Task: estimate the vdW-DF2 result for Hf2 Re1 S3 Se2 Te1 in #8 (remark: doubtful: it includes the strain energy of another functional's geometry).
Answer: formation energy -0.89 eV per atom

Q: What does LDA give for the (010) facet of Ta<sub>5</sub>Mo in Cmmm (13.8 Å thick) (remark: doubtful: it includes the strain energy of another functional's geometry)?
A: The surface energy is 2.75 J/m².

Q: What does PBEsol give for TaNbMo10 in C2/m?
A: The calculated band gap is 0.00 eV.

Task: estimate the r2SCAN result for Ta<sub>3</sub>GeSi<sub>5</sub> in C2.
Answer: volume 14.7 Å³ per atom

Task: estimate the r2SCAN+D3(BJ) result for a neutral O vacancy (site 3 of 4) in MgZrNb2O8 in P2 (48-atom cell, from the pure elements) (remark: doubtful: it includes the strain energy of another functional's geometry).
Answer: formation energy 6.97 eV

Task: estimate the PBEsol result for Pb substituting for Sb in Mn2Pd4SnSb in R-3m (1 in 4).
Answer: density of states within about 0.4 eV of the Fermi level 0.485 states/eV per atom, spin polarisation near the Fermi level -15.05 %, net spin moment of the cell 33.29 μB and largest spin moment on one atom 3.982 μB

Q: What does SCAN+rVV10 give for ZrTi2Te6 in P-31m?
A: The density of states within about 0.2 eV of the Fermi level is 0.402 states/eV per atom.

Q: What does HISS give for the (110) facet of Y<sub>2</sub>PdGa in P4/mmm (12.4 Å thick)?
A: The calculated band gap is 0.00 eV.

Q: What does HSE06 give for Ba<sub>5</sub>As<sub>2</sub> in C2/c?
A: The density of states within about 0.4 eV of the Fermi level is 0.709 states/eV per atom.

Q: What does HSE06 give for ordered AgCd<sub>2</sub>In<sub>0.5</sub>Ga<sub>0.5</sub>Se<sub>4</sub> in Amm2?
A: The energy of mixing from AgCd2GaSe4 and AgCd2InSe4 in the I-42m structure is 2.950 meV/atom.

Q: What does r2SCAN give for Sn substituting for In (site 3 of 5) in In5N3P2 in Cm (1 in 15)?
A: The substitution energy is 0.45 eV.

Task: estimate the r2SCAN result for Ti<sub>5</sub>Mo<sub>3</sub>C<sub>2</sub>N<sub>2</sub> in C2.
Answer: density of states within about 0.4 eV of the Fermi level 0.599 states/eV per atom

Q: What does HSE12 give for Y<sub>5</sub>CS<sub>5</sub> in C2/m?
A: The density of states within about 0.4 eV of the Fermi level is 0.171 states/eV per atom.

Q: What does PET-MAD-S 1.6 (machine-learned potential) give for Y<sub>5</sub>SiSe<sub>5</sub> in C2/m?
A: The volume is 26.5 Å³ per atom.

Task: estimate the PET-OMat-S (machine-learned potential) result for La<sub>3</sub>IrIn<sub>3</sub>Sn<sub>2</sub> in P-62m.
Answer: shear modulus (Hill average) 33.13 GPa, Young's modulus (Hill average) 83.77 GPa, elastic constant C11 89.89 GPa, elastic constant C12 39.97 GPa, elastic constant C13 41.42 GPa and elastic constant C33 110.8 GPa

Task: estimate the HSE06 result for BiNiF<sub>6</sub> in R-3.
Answer: density of states within about 0.4 eV of the Fermi level 0.229 states/eV per atom and largest spin moment on one atom 1.597 μB

Q: What does HSE06 give for neutral V<sub>Zr</sub> (15-fold site) in MgZr<sub>3</sub>N in Cmcm (vs. pure elements, 30 atoms/cell) (remark: doubtful: it includes the strain energy of another functional's geometry)?
A: The formation energy is 3.72 eV.

Q: What does PBEsol give for the (100) facet of SrRhGa in P4/nmm (8.7 Å thick)?
A: The surface energy is 1.04 J/m².

Q: What does r2SCAN+D3(BJ) give for a neutral Se vacancy (site 3 of 7) in Hf4SSe7 in Pm (24-atom cell) (remark: doubtful: the moment doesn't fit the electron count, so bands are partly filled on this k-mesh)?
A: The net spin moment of the cell is 1.7 μB and the largest spin moment on one atom is 0.211 μB.

Task: estimate the rev-vdW-DF2 result for neutral V<sub>Pd</sub> (site 6 of 7) in PtPd<sub>14</sub>Bi in Amm2 (vs. pure elements, 32 atoms/cell) (remark: doubtful: it includes the strain energy of another functional's geometry).
Answer: formation energy 0.57 eV

Task: estimate the r2SCAN+SOC result for TiNb<sub>2</sub>C in P6<sub>3</sub>/mmc.
Answer: density of states within about 0.2 eV of the Fermi level 1.087 states/eV per atom

Q: What does HSEsol give for iron(II) niobate in C2/m?
A: The largest spin moment on one atom is 3.548 μB.
Measurements on FeNb2O6 (Pbcn) find an ordered moment of 3.87 μB (for Fe, 4.2 K).

Task: estimate the HSE06 result for CsAlTe2 in I4/mcm.
Answer: calculated smallest direct gap 2.991 eV

Q: What does r2SCAN+rVV10 give for CoNi<sub>2</sub>Al<sub>2</sub> in R-3m (remark: doubtful: it includes the strain energy of another functional's geometry)?
A: The formation energy is -0.20 eV per atom.